First-principles data

crystal	space group	method	ΔEf [eV/atom]
2H-YCuO2	P6_3/mmc, No. 194	r²SCAN	-2.59